Simulation summary

orthorhombic ordered Sc0.5In0.5N (Pmn21, orthorhombic) / DFT-r2SCAN / calculated electronic band gap 1.9 eV